Crystal & Space group & Functional & Result \\
\hline
Bi$_{2}$Br$_{2}$OS & P$\bar{4}$m2 & PBE+D3(BJ) & cell parameter a 4.245 Å; unit cell dimension c 7.777 Å; calculated density 7.415 g/cm3; avg. NN distance r$_{NN}$ 2.810 Å \\
Co$_{2}$Rh & P$\bar{6}$m2 & GGA-PBE & cell parameter a 2.614 Å; unit cell dimension c 24.82 Å; calculated density 9.987 g/cm3; avg. NN distance r$_{NN}$ 2.518 Å; shortest center-to-vertex distance in the Rh coordination polyhedron 2.601 Å; longest Rh bond length in the first coordination shell 2.622 Å \\